DFT results

compound	case	method	remark	quadrupole coupling C_Q of ¹⁷O [MHz]
amorphous InGaZnO4	O atom (bonded to 1 In, 1 Ga and 2 Zn; to 1 Ga and 2 Zn without the defect; 3.81 Å from the defect) at interstitial H (charge -1; as a hydroxyl; nearest metals Zn at 2.2 Å, Ga at 2.4 Å, Ga at 2.6 Å, In at 2.7 Å and Ga at 3.1 Å)	LAK on r²SCAN geometries	such values missed their lab check; a learned potential made the glass; the structure isn't a minimum in HSE06; metals trap two of the electrons, and in HSE06 such forms are almost never as stable as charge +1; includes a lasting rearrangement of the glass	-4.09